According to LAK on r2SCAN geometries, an O atom (bonded to 2 In and 2 Zn; to 1 In and 2 Zn without the defect; 3.79 Å from the defect) at an O vacancy holding one H (charge +1; as H on metal; the missing O was bonded to 2 Ga and 1 Zn; nearest metals Ga at 1.7 Å, Zn at 1.8 Å, Ga at 2.1 Å, Zn at 3.6 Å and In at 3.6 Å) in amorphous InGaZnO4 (cooled at 3 K/ps) (remark: such values missed their lab check; a learned potential made the glass; includes a lasting rearrangement of the glass) has a ¹⁷O QCC (C_Q) of -2.05 MHz.
According to r2SCAN+rVV10, wurtzite Al0.67Sc0.33N with Be on 18.8% of the cation sites and compensating vacancies on 6.25% of the N sites (stress-free, one quasi-random Al23Sc16Be9N45 cell) has an effective number of nearest neighbors of Al of 3.9, an average length of bonds to Al of 1.893 angstrom, an effective number of nearest neighbors of Sc of 4.2, an average length of bonds to Sc of 2.102 angstrom, an effective number of nearest neighbors of Be of 2.9 and an average length of bonds to Be of 1.693 angstrom.
At the DFT (PBEsol) level, RuAl in Pm3̄m (in shear on (123) along [-1-11], other stresses relaxed) (remark: past the first instability in r2SCAN) shows a true (Cauchy) shear stress when sheared by 21% of 16.1 GPa, a true (Cauchy) shear stress when sheared by 22.5% of 16.4 GPa, a true (Cauchy) shear stress when sheared by 24.5% of 15.9 GPa and a true (Cauchy) shear stress when sheared by 28% of 13.8 GPa.
According to LC-ωPBE-D3(BJ)/SMD//B3LYP-D4, Si-Si cleavage by OH⁻(aq) in SiGe modeled as the SiH₂(OH)-Si(GeH₃)₃ cluster (3 further explicit waters, etchant at 1 mol/L, associative path) (remark: this method missed its lab check) has a Gibbs energy of activation at 25 °C taken as the largest increase from the reactants or any preceding minimum of 53.9 kJ/mol and a decadic logarithm of the Eyring–Polanyi rate per bond in s⁻¹ at 25 °C with etchant at 1 mol dm⁻³ of 3.3.
At the rev-vdW-DF2//r2SCAN+rVV10 level, the reaction butanal → C4H7O* + H* (by C-H scission) on bare C54-phase TiSi₂(001) (1.57 nm² cell) (remark: not checked against measurements; other bonds change too; the slab has a lower form) shows an annealed-surface reaction energy, separated reactants to adsorbed products of -1.98 eV.
According to LDA on r2SCAN+rVV10 geometries, a slab model of the orthorhombic Pca21 ZrO₂ (101) surface (free-standing, 8 cation layers) (polar axis c, at -3% biaxial strain, with 1 × (OH⁻ added on the positive face and H⁺ added on the negative face) per 35 Å² cell) (remark: not checked against measurements; rough, as the bare film leaves this phase) has a reaction energy ΔE per +/− charge pair deposited on the surfaces of the adsorbate-free slab, with H₂O as reactant (negative if downhill) of -3.477 eV.
According to ωB97M-V//ωB97X-D3(BJ), gaseous AlF3(CO) (name: carbonyltrifluoroaluminium) (remark: not checked against measurements; unsure, as CCSD(T) disagrees) has an IE_v of 14.07 eV.
At the ωB97M-V/SMD//B3LYP-D4 level, the third saddle point on the path by which the HF₂⁻ anion cleaves the Si–N bond of the silicon nitride model compound Si(NH₂)F₂-NH₂ in water (3 further explicit waters, etchant at 1 mol/L, associative path; at this point: Si-F forms) shows a Wiberg bond index of the Si–N bond to the leaving group of 0.46, an IAO charge on the central Si atom of 1.94 e, a partial charge on the leaving nitrogen from intrinsic atomic orbital analysis of -0.77 e and a Wiberg bond index of the forming Si–F bond of 0.13.
At the LAK ΔSCF on r2SCAN geometries level, an O atom (neighbours Zn at 1.94 Å (which has 4 O), In at 2.16 Å (6 O), In at 2.17 Å (6 O), In at 2.23 Å (6 O)) in amorphous indium gallium zinc oxide with an atomic ratio of In:Ga:Zn = 5:1:3 (defect-free, quenched sample 4) (remark: not checked against measurements; a learned potential made the glass) shows an O 1s core-level shift (CLS) from the mean O binding energy in the pristine film of 0.07 eV.
According to HSE06 hybrid DFT, an iron-for-silicon substitution (FeSi) in α-quartz SiO₂ (remark: this method missed its lab check on levels) has a ZPL (e⁻ capture at q = 0) of 5.52 eV, a structural relaxation energy after a defect of charge 0 captures an electron of 1.39 eV, a mean phonon energy E_ph for capture of an electron by the 0 charge state of 111 meV, a lower bound on the Huang–Rhys factor S for electron capture in charge state 0 of 12.5, a classical ΔE_b for nonradiative electron capture at charge 0 of 3.08 eV and a PL peak position for radiative electron capture by the 0 charge state of 4.13 eV.
At the r2SCAN+rVV10 level, the band of the O-H stretch of hydrogen-bonded OH bonded to Si (9 modes per cell) on β-Si₃N₄(0001) with 6.0 OH/nm² and 6.0 NH/nm² (1.5 nm² cell) (remark: not checked against measurements) shows a per-cell infrared absorption intensity for light polarized normal to the surface of 44 km/mol.
According to r2SCAN meta-GGA, an O atom (bonded to 3 In and 1 Zn; 3.27 Å from the defect) at an O vacancy (charge 0; the missing O was bonded to 1 In and 3 Zn; nearest metals In at 1.5 Å, Zn at 1.7 Å, Zn at 2.4 Å, Zn at 2.4 Å and In at 3.4 Å) in a-In-Zn-O (cation ratio In:Zn = 1:1) (remark: not checked against measurements; a learned potential made the glass; with the core hole its sign may differ) has an O 1s binding energy shift without final-state effects, relative to the O average in the defect-free film of -0.12 eV and an initial-state O 1s core-level binding energy shift relative to the same atom in the defect-free structure of -0.05 eV.
At the r2SCAN with spin–orbit coupling + Boltzmann transport with a constant mean free path level, BaCuN in C2/c (r2SCAN structure, axes b < c < a) (remark: not checked against measurements; its Fermi surface is small, so slight doping could change this greatly; it has a gap, or nearly one, in some functional, so may be no metal) shows a transverse orbital magnetoresistance Δρ/ρ at Bλ = 100 T nm (averaged over three axes) of 4.8 %, a transverse orbital magnetoresistance Δρ/ρ at Bλ = 1000 T nm (averaged over three axes) of 210 %, an orbital contribution to the longitudinal magnetoresistance at Bλ = 100 T nm, averaged over x, y and z of 1.1 % and an orbital contribution to the longitudinal magnetoresistance at Bλ = 1000 T nm, averaged over x, y and z of 9.6 %.
At the ωB97M-V without VV10//ωB97X-D3(BJ) level, gaseous SiCl2(PH3) (name: dichloro(phosphine)silicon) shows a net dipole moment of 4.49 D.
According to HSE06 hybrid DFT, F on O's site next to a vacancy of O in monoclinic HfO2 in P21/c (in its lowest form at each charge) (remark: the pair may not be bound; not checked against measurements) has a lowest diagonal component of the elastic dipole tensor in its principal axes, for charge state +3 and a Fermi level at the valence band edge (positive if it swells the crystal) of -4.4 eV, an intermediate principal double-force moment of the defect (elastic dipole, positive = expansive), charge +3, Fermi level at the top of the valence band of 5.8 eV and a highest elastic dipole principal value for the defect with charge +3, Fermi level at the top of the valence band (expansion positive) of 8.9 eV.
At the ωB97M-V/SMD//B3LYP-D4 level, the fourth intermediate in the aqueous cleavage of the Ti-O bond of Ti(OH)3-OTi(OH)3 (a cluster model of TiO2) by HO2⁻ (keeping its O-O bond) (3 further explicit waters, etchant at 1 mol/L, a path on which the metal first binds the new group; at this point: with the bond whole and a new group other than water on the metal) shows a Wiberg bond index of the Ti–O bond to the leaving group of 0.36, an IAO charge on the central Ti atom of 1.45 e and a partial charge on the leaving oxygen from intrinsic atomic orbital analysis of -0.80 e.